At the r2SCAN meta-GGA level, CeRh2Sn2 (space group P4/nmm) shows a DOS within ~0.2 eV of EF of 1.253 states/eV per atom, a spin polarisation in the vicinity of the Fermi level of 52.35 % and a largest single-site spin moment (m_max) of 0.889 Bohr magnetons.
At the DFT (PBEsol) level, a (100) slab of Au2GaLaZn (space group I-4m2, #119) (8.6 Å slab) shows a DOS within ~0.2 eV of EF of 0.680 states/eV per atom.
At the MS-B86bl level, a (100) thin film of As2HfNi (thickness ≈ 10 Å, indices referred to the ordered cell, Bi substituted for the outermost As) shows a DOS within ~0.2 eV of EF of 0.642 states/eV per atom.
According to r2SCAN meta-GGA, the (10-10) surface of Mn3Cu4Ge2 (space group P-62m) (12.0 Å film) has a DOS within ~0.2 eV of EF of 0.377 states/eV per atom, a spin polarisation in the vicinity of the Fermi level of -13.03 % and a largest single-site spin moment (m_max) of 4.054 Bohr magnetons.
According to v2-sregTM, PdRuZr2 (space group P4/mmm, #123) has a DOS within ~0.2 eV of EF of 0.831 states/eV per atom and an average band velocity magnitude at EF of 4.221 10⁵ m/s.
At the optB88-vdW level, AlMgPt2 (space group P4/mmm, #123) shows a DOS within ~0.2 eV of EF of 0.284 states/eV per atom and an average band velocity magnitude at EF of 7.053 10⁵ m/s.
At the r2SCAN+SOC level, a (11-20) slab of Hf2S3 (space group R-3, #148) (12.1 Å slab) shows a DOS within ~0.2 eV of EF of 0.334 states/eV per atom.
According to DFT-LDA, a (100) slab of GaTi3 (space group Pmmn, #59) (9.2 Å slab) has a DOS within ~0.2 eV of EF of 1.264 states/eV per atom.
At the vdW-DF2 level, the (110) surface of MgIrRhAl (space group F-43m) (6.4 Å film) (remark: doubtful) shows a DOS within ~0.2 eV of EF of 0.741 states/eV per atom.
According to DFT (PBEsol), a (10-11) slab of AgAu2Sn4 (space group R-3m, #166) (3.9 Å slab) has a DOS within ~0.2 eV of EF of 0.541 states/eV per atom.
At the TM level, a (111) slab of Cd3Zr (space group Pm-3m, #221) (15.0 Å slab) shows a DOS within ~0.2 eV of EF of 0.806 states/eV per atom.
At the rMGGAC level, a 2D slab of HfSe2TaTe2 (space group P2/m, #10) (layer count 2) shows a DOS within ~0.2 eV of EF of 0.429 states/eV per atom.
According to mBEEF, the (110) surface of Ti5Ru4Ga (space group P4/mmm) (8.7 Å film) has a DOS within ~0.2 eV of EF of 0.714 states/eV per atom.
According to DFT (PBEsol), a (001) slab of GeMnSc (space group I4/mmm, #139) (20.1 Å slab) has a DOS within ~0.2 eV of EF of 0.832 states/eV per atom, a spin polarisation in the vicinity of the Fermi level of -37.86 % and a largest single-site spin moment (m_max) of 1.900 Bohr magnetons.
At the rVV10 level, a (11-20) slab of C3Hf4 (space group R-3m, #166) (8.2 Å slab) shows a DOS within ~0.2 eV of EF of 0.489 states/eV per atom.
According to r2SCAN meta-GGA, the (10-10) surface of Sc3Pd2Ni (space group P-3m1) (3.9 Å film) has a DOS within ~0.2 eV of EF of 0.665 states/eV per atom.
At the HSE06 hybrid DFT level, a (101) slab of Ir5W4Zn (space group P4/mmm, #123) (11.0 Å slab) shows a DOS within ~0.2 eV of EF of 0.516 states/eV per atom.
According to BEEF-vdW, a (100) film of Pt2Pd2Sn (about 9 Å thick ({100} on the underlying tetragonal axes)) has a DOS within ~0.2 eV of EF of 0.692 states/eV per atom.
At the r2SCAN+rVV10 level, a (110) slab of Au5Hf3 (space group P4/mmm, #123) (4.9 Å slab) shows a DOS within ~0.2 eV of EF of 0.654 states/eV per atom.
According to DFT-LDA, C40 Si2Ti (space group P6222, #180) has a DOS within ~0.2 eV of EF of 0.418 states/eV per atom.
According to r2SCAN meta-GGA, MnCoSn4 (space group I422) has a DOS within ~0.2 eV of EF of 0.560 states/eV per atom, a spin polarisation in the vicinity of the Fermi level of -20.82 % and a largest single-site spin moment (m_max) of 3.457 Bohr magnetons.
At the r2SCAN meta-GGA level, a (10-10) slab of MoTa5 (space group P-3m1, #164) (12.0 Å slab) shows a DOS within ~0.2 eV of EF of 1.209 states/eV per atom.
At the r2SCAN meta-GGA level, the (10-11) surface of W4Ni9 (space group R-3m) (3.9 Å film) shows a DOS within ~0.2 eV of EF of 1.298 states/eV per atom.
At the HSE03 level, the (11-20) surface of 4H-Ag (space group P63/mmc) (4.3 Å film) (remark: doubtful) shows a DOS within ~0.2 eV of EF of 0.412 states/eV per atom.